Computed values

r2SCAN meta-GGA gives the In_Ga defect (site 1 of 2) in gallium aluminum nitride (GaAl2N3) in Pm (substitution level 1/4) (remark: doubtful: it includes the strain energy of another functional's geometry) a substitutional energy of 1.64 eV.

DFT (PBE) predicts that cobalt hafnium zirconium silicide (Co4HfZrSi4) in C2/m has a wavenumber of the lowest-lying optical phonon at the Brillouin zone centre (negative if imaginary) of 99.56 cm^-1.

PW91 gives an atomically thin sheet of tungsten selenide (WSe2) a conduction band minimum below the vacuum level of 3.46 eV.

DFT (PBE) predicts that the (11-20) surface of MgGeN2 in R3m (8.0 Å film) has an IP of 4.96 eV.

DFT-LDA gives the (11-20) surface of indium gallium phosphide (In2Ga3P5) in R3m (slab thickness = 4.0 Å) an IP of 5.63 eV.

SevenNet-l3i5+D3(BJ) (machine-learned potential) predicts that F substituting for O (2-fold site) in Sr2HfZrO6 in I4/m (1 in 18) has a substitutional energy of 0.80 eV.

r²SCAN+rVV10 predicts that MoSnS2Se2 in P3m1 has an electronic DOS in a window of about ±0.4 eV centered on the Fermi energy of 0.208 states/eV per atom.

DFT (PBE) gives the (10-10) surface of PbSnS2 in R-3m (3.6 Å film) a conduction band minimum below the vacuum level of 3.84 eV.

DFT (PBE) gives the (100) surface of SnGeSi4 in Imm2 (H-capped slab of thickness 8.1 Å) a film thickness t between the outermost non-hydrogen atom centers of 6.168 Å and a d_min (non-H atoms only) of 2.359 Å.

r2SCAN meta-GGA gives the (100) surface of Ni-Cu compound Ni2Cu5 in C2/m (slab thickness = 8.2 Å) a mean nearest-neighbour (NN) spacing of 2.446 Å, a vertical distance between the film's topmost and bottommost nuclei of 7.515 Å and a closest atom–atom distance of 2.393 Å.

DFT (PBE) predicts that a neutral Si-on-Pt antisite in PtPdSi in F-43m (24-atom cell, from the pure elements) has a defect formation energy of 2.18 eV.

r2SCAN meta-GGA gives the neutral V_Ti defect (site 2 of 2) in titanium molybdenum silicide (Ti3MoSi8) in Imm2 (supercell size: 36 atoms) an electronic DOS in a window of about ±0.4 eV centered on the Fermi energy of 0.355 states/eV per atom.

DFT (PBE) gives a (001) slab of copper antimonide (Cu2Sb) (~12 Å thick, outermost Sb replaced by As) an electronic DOS in a window of about ±0.2 eV centered on the Fermi energy of 0.450 states/eV per atom.

DFT (PBE) predicts that the (100) surface of NiPdGeSi in Pmn21 (slab thickness = 5.2 Å) has an electronic DOS in a window of about ±0.2 eV centered on the Fermi energy of 0.425 states/eV per atom.

PET-OMAD-S (machine-learned potential) predicts that the Hf_Ti defect in zirconium titanium nitride (ZrTi2N3) in C2/m (substitution level 1/10) has a substitutional energy of -0.03 eV.

PET-OMAD-S (machine-learned potential) gives the P_Ge defect in Si2CGe in P3m1 (substitution level 1/9) a substitutional energy of -0.96 eV.